Calculated properties

α-cristobalite SiO2(101) with 4.9 single silanols per nm², band of the bend of OH bonded to In and Si (one mode per cell) at the reacting site after the step O-SiMe3* + InMe3 → O-InMe2* + SiMe4 (earlier: SiMe3(NMe2) binds at O-H and loses NMe2 as HNMe2), 1.6 nm² cell by r2SCAN+rVV10 (remark: not checked against measurements; the product may have lower forms) => infrared intensity (per cell, field normal to the surface) 72 km/mol